Calculated properties

crystal, case, functional, remark, result
"NiSi(010) (clean surface, Pnma indexing, b = shortest axis)", "P atom (bonded to 3 Cl, and to 2 Si of the surface) of intact adsorbed PCl3, adsorption density 0.89 nm⁻²", PBEsol ΔSCF on r²SCAN+rVV10 geometries, "its lab check passed, but had no case like this; the thin slab distorts; the surface is metastable, as it has a lower form; at best metastable, as a reacted form is lower", P 2p3/2 core-level binding energy relative to EF (calibrated against one experimental peak) 130.95 eV
rocksalt MgO, "substitutional scandium on the magnesium site (Sc_{Mg}), charge 0, spin 1/2, about D4h symmetry, nucleus: O with 5 Mg at 2.08 to 2.13 Å and 1 Sc at 2.14 Å, 2.14 Å from the atom with the most spin, mean of 2 alike", DFT-HSE06, -, isotropic part of the ¹⁷O hyperfine tensor 1.65 MHz; uniaxial hyperfine constant b of the oxygen-17 nucleus (A∥ = a + 2b) -0.50 MHz; e²qQ/h for ¹⁷O 0.92 MHz; quadrupole asymmetry parameter 0.00; net unpaired spin inside the atomic Voronoi polyhedron 0.002 electrons; integrated p spin density inside the atomic PAW sphere -0.006 electrons